Calculated properties

Task: estimate the HSE result for Ga-site Hf (Hf_Ga) in zincblende gallium arsenide (charge 0, spin 1/2, about D2 symmetry, nucleus: As with 4 Ga at 2.45 to 2.46 Å, 6.2 Å from the atom with the most spin, mean of 4 alike).
Answer: ⁷⁵As nuclear quadrupole coupling constant -3.70 MHz, asymmetry parameter η 0.12 and local spin population from Voronoi analysis 0.002 electrons